First-principles data

With PBE+D3(BJ), we obtain for SnCsBr$_2$I (space group Amm2, orthorhombic) (ε_[001] = -2%, uniaxial) a volume of 42.3 Å³ per atom.
With PBE+D3(BJ), we obtain for GeSi$_2$O$_6$ (space group C2, monoclinic) ((001) in-plane biaxial strain of -2%) an electron effective mass of 0.63 electron masses.
With GFN1-xTB (tight binding), we obtain for MoSSe (space group P$\bar{3}$m1, trigonal) (remark: doubtful: it relaxed to a cell whose proportions differ from the given one's by over 8%) an energy relative to the P-6m2 order of 24.99 meV/atom.
With DFT-PBEsol, we obtain for a sheet of Bi$_4$Sb$_2$S$_9$ an ionization energy of 5.93 eV.
Calculations on InCuGdO$_4$ (space group I4mm, tetragonal) with MACE-MPA-0 (machine-learned potential) (remark: without LO-TO splitting) yield a highest zone-center phonon of 559 cm⁻¹.
Calculations on tetragonal BaTiO3 (space group P4mm) (+2.4% uniaxial strain along [001], other dimensions held) with SevenNet-0+D3(BJ) (machine-learned potential) yield an energy relative to the unstrained cell of 2.140 meV/atom and a uniaxial stress, positive in tension of 2.070 GPa.
Calculations on CaC$_2$-I (space group I4/mmm, tetragonal) with HSE06@PBE yield a calculated smallest direct gap of 3.753 eV.
With SevenNet-l3i5+D3(BJ) (machine-learned potential), we obtain for Mg$_2$PBr (space group R3m, rhombohedral) a volume of 26.0 Å³ per atom.